Simulation summary

r²SCAN predicts that Nb3Se2 (I4/mmm) has a r.m.s. velocity on the Fermi surface of 6.09 10⁵ m/s, an unscreened plasma frequency along a of 4.94 eV, a b-axis plasma frequency of 4.94 eV, a c-axis plasma frequency of 1.63 eV and an average in-plane plasma frequency (r2SCAN) of 4.94 eV.